First-principles data

crystal & space group & system & method & remark & smallest-magnitude principal value of the ¹¹⁵In hyperfine tensor [MHz] & A(¹¹⁵In) principal value (second largest in magnitude) [MHz] & principal ¹¹⁵In hyperfine coupling constant of largest magnitude [MHz] \\
\hline
bixbyite In$_2$O$_3$ & Ia$\bar{3}$ & Ti–Zn defect pair (Ti$_\text{In}$–Zn$_\text{In}$), charge +1, spin 1/2, on the In site with 6 O at a mean 2.19 Å and the In site with 6 O at a mean 2.19 Å, about C1 symmetry, nucleus: In with 6 O at 2.12 to 2.26 Å, 2.26 Å from the atom with the most spin & HSE06 & a lower, rearranged state exists; the isotropic part lacks core polarization & -53.8 & -55.9 & -61.6 \\